## IrSi3P3 [P21], electrons
r2SCAN + SOC results
Seebeck coefficient (1e+18 cm⁻³ doping, 900 K): -703 uV/K
Seebeck coefficient (1e+19 cm⁻³ doping, 900 K): -505 uV/K
Seebeck coefficient (1e+20 cm⁻³ doping, 900 K): -310 uV/K
Seebeck coefficient (1e+21 cm⁻³ doping, 900 K): -128 uV/K

## ZnSe [R3m]
r2SCAN results
powder d_eff: 12.7 pm/V
largest second-harmonic generation d coefficient for all-parallel polarisations: 25.1 pm/V
Miller δ: 0.084 pm/V

## InGaS3 [Cmc2_1], p-type conduction
HSE06 + SOC results
Seebeck coefficient (1e+18 cm⁻³ doping, 300 K): 641 uV/K
Seebeck coefficient (1e+19 cm⁻³ doping, 300 K): 443 uV/K
Seebeck coefficient (1e+20 cm⁻³ doping, 300 K): 250 uV/K
Seebeck coefficient (1e+21 cm⁻³ doping, 300 K): 87 uV/K

## PdSiS3 [C2/m]
HSE06 results
electronic part of the relative permittivity (εel): 6.06
refractive index (RI): 2.46
optical birefringence: 0.734
R (below Eg): 0.178
electronic polarizability: 15.5 Å³ per formula unit

## BaIn2O4 [P21/m], at 600 K
r2SCAN results
frequency at which the normalised accumulated lattice thermal conductivity for 100 nm crystallites reaches 50%: 72 cm-1
frequency at which the normalised accumulated lattice thermal conductivity for 100 nm crystallites reaches 90%: 214 cm-1

## Cu2MoO4 [Fd-3m]
HSE06 + SOC results
ni at 900 K: 8.9e+15 cm⁻³

## MgIn2VF6 [Fm-3m]
r2SCAN+U results
Mg-projected mean phonon frequency: 322 cm-1
In-projected mean phonon frequency: 59 cm-1
V-projected mean phonon frequency: 245 cm-1
F-projected mean phonon frequency: 230 cm-1

## Y3RuO7 [C222_1]
r2SCAN and HSE06 results
peak electromechanical coupling k² of the shear thickness mode: 0.1 %
max. e31,f (clamped film): 0.20 C m⁻²
maximum energy harvesting figure of merit: 0.1 GPa

## glaserite-type Cs1.5Na0.5MoO4
r2SCAN results
Cs-projected mean phonon frequency: 65 cm-1
Na-projected mean phonon frequency: 138 cm-1
Mo-projected mean phonon frequency: 285 cm-1
O-projected mean phonon frequency: 396 cm-1

## α-SnO [P4/nmm], at T = 300 K
r2SCAN+rVV10 results
remark: Its ground state's k-mesh showed a gap that its calculated bands lack, so these runs had an insulator's smearing and k-points, and their numbers may be far off
frequency at 50% cumulative lattice thermal conductivity: 57 cm-1
frequency at 90% cumulative lattice thermal conductivity: 281 cm-1

## RbNa2AuO2 [Pnnm]
r2SCAN results
frequency of the strongest IR mode: 543 cm-1
highest infrared intensity among the vibrational modes: 588 km/mol
total intensity of the IR-active modes: 1655 km/mol
wavenumber of the highest-lying longitudinal polar phonon: 624 cm-1

## KSn(SO4)F [P-1]
r2SCAN results
calculated smallest direct band-gap energy Eg,dir: 4.36 eV
calculated SOC-corrected band gap: 4.22 eV

## ilmenite-type ZnTiO3 [R-3]
r2SCAN results
ε(0): 24.5
measured: static permittivity = 19 (ceramic, at 10 GHz)

## Ca2V2O7 [P-1], electron carriers
r2SCAN + SOC results
remark: The electrons are so heavy that they may hop rather than move in bands, which the calculation assumes
Seebeck coefficient (1e+18 cm⁻³ doping, 600 K): -848 uV/K
Seebeck coefficient (1e+19 cm⁻³ doping, 600 K): -650 uV/K
Seebeck coefficient (1e+20 cm⁻³ doping, 600 K): -452 uV/K
Seebeck coefficient (1e+21 cm⁻³ doping, 600 K): -255 uV/K

## La2Zr2O5Se2 [I4/mmm], at T = 600 K
r2SCAN results
median free path ℓ of the phonons that carry heat: 20 nm
median heat-carrier speed: 2.7 km/s
median τph (heat carriers): 5.7 ps

## AgSi2BO6 [C2/c]
r2SCAN results
RMS atomic displacement (B, a axis, 298 K): 0.077 angstrom
rms displacement of B along the b axis at 298 K: 0.078 angstrom
B c-axis RMS displacement at 298 K: 0.081 angstrom
RMS atomic displacement (O, a axis, 298 K): 0.099 angstrom
rms displacement of O along the b axis at 298 K: 0.103 angstrom
O c-axis RMS displacement at 298 K: 0.089 angstrom